| Compound | Symmetry | System | Theory | Result |
|---|---|---|---|---|
| Cd2In2O5 | R3m | - | DFT (PBEsol) | formation energy -1.32 eV per atom |
| CuAgCoTi | P4mm | at 2 GPa | r2SCAN meta-GGA | dilatation ΔV/V -1.344 % |